First-principles data

crystal & space group & case & functional & result & lab value \\
\hline
3R-MoSe₂ & No. 160 & - & PBE+D3(BJ) & computed smallest direct gap 1.524 eV & MoSe2 (2H, P63/mmc): smallest direct gap = 1.69 eV (single crystal, 77 K, A exciton series limit, E perpendicular to c, exciton absorption series) \\
rhombohedral Mo₂N & No. 166 & (101̄1) face, 7.4 Å film & GGA-PBEsol & mean distance to the nearest neighbour 2.075 Å; distance between the film's outermost nuclei 5.621 Å; shortest distance between two atoms 2.034 Å & - \\
orthorhombic Ni₂SiGe & No. 26 & (010) face, 17.2 Å film & GGA-PBE & mean distance to the nearest neighbour 2.310 Å; distance between the film's outermost nuclei 15.74 Å; shortest distance between two atoms 2.232 Å & - \\
tetragonal RhLaSi₃ & No. 107 & - & r²SCAN & density of states within about 0.2 eV of the Fermi level 0.334 states/eV per atom & - \\